{"formula": "hexagonal La2O3", "sg": "No. 164", "case": "Pd(i) migration, path: the lowest for long-range travel within one plane, charge 0", "xc": "r²SCAN", "remark": "a rival form or path lies close; it may have changed its form; not checked against measurements", "minimum hopping barrier among orientations at ε = -1% under uniaxial stress σ ∥ [100] [eV]": 0.185}